ZnMe2 adsorbed on hydroxylated β-Ga2O3(010), with 5.8 terminal OH and 5.8 bridging OH per nm², coverage 0.73 per nm², reacted: split into ZnCH3 (on O) and CH3 (on Ga), 1 Zn-C bond opened by HSE06-D3//r2SCAN+rVV10 (remark: not checked against measurements; other products may be lower) -> reactive adsorption energy from the gas (negative if exothermic) -1.33 eV
2,2,6,6-tetramethyl-3,5-heptanedione (enol) adsorbed on Si(100)-(2×1), with one H on each dimer atom, coverage 0.42 per nm², reacted: C11H21O2 (with H from the surface, on Si) by r2SCAN+rVV10 (remark: not checked against measurements; other products may be lower) -> reactive adsorption energy from the gas (negative if exothermic) -1.30 eV
adsorbed SF4 on TMS-capped α-cristobalite SiO2(101), 2.4 O-TMS/nm² and 2.4 OH/nm², coverage 0.61 per nm², reacted: split into CH3SF3 (with CH3 from the surface, unbound) and F (on Si), 1 S-F bond opened by rev-vdW-DF2//r2SCAN+rVV10 (remark: not checked against measurements; one of several forms of this termination; other products may be lower) -> reactive adsorption energy from the gas (negative if exothermic) -2.39 eV
HCl adsorbed on bare rutile SnO2(110), coverage 0.78 per nm², reacted: split into Cl (on Sn) and H (on O), 1 Cl-H bond opened by HSE06-D3//r2SCAN+rVV10 (remark: not checked against measurements; depends on the slab's thickness) -> reactive adsorption energy from the gas (negative if exothermic) -2.51 eV
CO2 adsorbed on amorphous HfO2 with 6.7 OH per nm², coverage 0.84 per nm², reacted: CHO3 (with OH from the surface, on Hf) by ωB97M-V//r2SCAN+rVV10 (remark: not checked against measurements; one small patch, and a learned potential made the glass; other products may be lower) -> reactive adsorption energy from the gas (negative if exothermic) -0.56 eV
SiH(NMe2)3 adsorbed on bare bixbyite Y2O3(111), coverage 0.52 per nm², reacted: split into SiC6H18N3 (on O and Y) and H (on Y), 1 Si-H bond opened by r2SCAN+rVV10 (remark: not checked against measurements; other products may be lower) -> reactive adsorption energy from the gas (negative if exothermic) -2.56 eV
O2 on clean Al(111), coverage 0.91 per nm², reacted: split into 2 × O (on Al), 1 O-O bond opened by r2SCAN+rVV10 (remark: this method missed its lab check) -> reactive adsorption energy from the gas (negative if exothermic) -9.46 eV
O3 on the bare p(2×2)-reconstructed Ge(100) surface with buckled dimers, coverage 0.78 per nm², reacted: split into O (on Ge) and O2 (on Ge), 1 O-O bond opened by r2SCAN+rVV10 (remark: this method missed its lab check; other products may be lower) -> reactive adsorption energy from the gas (negative if exothermic) -6.45 eV
HBr adsorbed on bare GaN(10-10), coverage 1.01 per nm², reacted: split into Br (on Ga) and H (on N), 1 Br-H bond opened by ωB97M-V//r2SCAN+rVV10 (remark: not checked against measurements; other products may be lower) -> reactive adsorption energy from the gas (negative if exothermic) -3.34 eV
Me2S2 adsorbed on bare Cu(111), coverage 1.14 per nm², reacted: split into 2 × CH3S (on Cu), 1 S-S bond opened by rev-vdW-DF2 (remark: the same calculation in r2SCAN+rVV10 missed its lab check; other products may be lower) -> reactive adsorption energy from the gas (negative if exothermic) -2.24 eV
SiH4 on clean W(110), coverage 0.88 per nm², reacted: split into SiH3 (on W) and H (on W), 1 Si-H bond opened by r2SCAN+rVV10 (remark: this method missed its lab check; other products may be lower) -> reactive adsorption energy from the gas (negative if exothermic) -3.58 eV
HfCp2Me2 adsorbed on bare RuO2(110), coverage 0.85 per nm², reacted: split into HfC10H10 (on O and Ru) and C2H6 (unbound), 3 Hf-C bonds opened and 1 C-C bond formed by r2SCAN+rVV10 (remark: this method missed its lab check; the slab's magnetism is unchecked; the slab's magnetism is probably much exaggerated; other products may be lower) -> reactive adsorption energy from the gas (negative if exothermic) -5.58 eV